At the vdW-DF-C09 level, a bismuth substitutional on silicon in WSi in P4/nmm (1 of 16 replaced) (remark: doubtful: it includes the strain energy of another functional's geometry) shows a ΔE_sub of 4.32 eV.
According to PET-OMat-S (machine-learned potential), a chromium substitutional on vanadium in VAgGa in P4/nmm (1 of 8 replaced) has a ΔE_sub of 0.28 eV.
At the rev-vdW-DF2 level, In substituting for Ga (9-fold site) in Nb5Ga4 in P63/mcm (1 in 16) (remark: doubtful: it includes the strain energy of another functional's geometry) shows a ΔE_sub of 1.09 eV.
At the r2SCAN+SOC level, a zinc substitutional on indium (site 1 of 4) in In4NPAs2 in Pm (1 of 16 replaced) (remark: doubtful: it includes the strain energy of another functional's geometry) shows a ΔE_sub of 0.47 eV.
At the MACE-MPA-0 (machine-learned potential) level, a lutetium substitutional on ytterbium in YbIr2 in Fd-3m (1 of 8 replaced) shows a ΔE_sub of -0.81 eV.
According to r2SCAN, a cobalt substitutional on platinum in Pt3In8Ga in Pm-3m (1 of 6 replaced) has a ΔE_sub of 2.18 eV.
At the r2SCAN+rVV10 level, a lead substitutional on aluminum (site 1 of 2) in LiHAlPO5 in P-1 (1 of 4 replaced) shows a ΔE_sub of 7.98 eV.
At the HSE06 level, In substituting for Sn in Ba2Sr3Ga5Sn in P-6m2 (1 in 4) (remark: doubtful) shows a ΔE_sub of 1.04 eV.